DFT results

Within DFT-r2SCAN, CaNiAs2 (calcium nickel arsenide) in #129 is found to have a ΔHf of -0.75 eV per atom. La2Ir4PdAs3 (lanthanum iridium palladium arsenide) in #115 was studied in DFT-r2SCAN, where its ΔHf equals -0.78 eV per atom. Within r2SCAN+U, Ca2Fe3O8 (calcium iron oxide) in #2 is found to have an elastic constant C24 of -12.5 GPa, an elastic constant C25 of 12.8 GPa, an elastic constant C26 of 19.1 GPa, an elastic constant C34 of -15.2 GPa, an elastic constant C35 of -0.5 GPa and an elastic constant C36 of 0.5 GPa. Within DFT-r2SCAN, Sc2HfCu4Ge4 (scandium hafnium copper germanide) in #71 is found to have an unscreened free-electron (Drude) plasma energy of 3.36 eV, a lowest bare plasma energy over all polarisations of 2.55 eV, an energy of the lowest-lying plasmon of 16.55 eV, an absorptance averaged over the solar spectrum in the opaque limit of 48 %, a light transmittance τv of a 10 nm layer of 21 % and a hyperbolic spectral bandwidth Δ(ħω) of 0.00 eV.